First-principles data

We ran SCAN on Ba$_2$ZrSnO$_6$ (space group P4/mmm, no. 123) and found that its B$_0$ is 167 GPa.
We ran PET-OMAD-S (machine-learned potential) on Ta$_4$ZnGaC$_2$ (space group P$\bar{6}$m2, no. 187) and found that its B$_0$ is 182 GPa.